DFT results

| Crystal | Case | Theory | Remark | Bader charge of Ta (ground state) [e] | Bader charge of Ta (with the core hole, counting its charge) [e] |
|---|---|---|---|---|---|
| bare Ta(110) | surface Ta atom (bonded to 10 Ta, and to 2 Cl and Ta of the adsorbate; level with the adsorbate-free surface's top heavy atom) beside reacted TaCl5 (split into Cl3Ta (on Ta) and 2 × Cl (on Ta)), coverage 0.81 per nm² | r2SCAN on r2SCAN+rVV10 geometries | other products may be lower | 0.21 | -0.50 |